First-principles data

compound & space group & functional & semilocal electron affinity χ = E_vac − E_C [eV] & VBM depth below vacuum (semi-local functional) [eV] \\
\hline
HgCd3Se4(100) slab & P-43m, cubic & r2SCAN+rVV10 & 5.06 & 5.62 \\